Computed values

BaPt<sub>3</sub>Se<sub>4</sub> (barium platinum selenide) (Pm-3n, No. 223), no spin
functional: r2SCAN
formation energy from the elements: -0.72 eV atom⁻¹

Ca-Au-Ga compound CaAu<sub>2</sub>Ga<sub>2</sub> (P4/nmm, No. 129)
functional: r2SCAN
bulk modulus: 86 GPa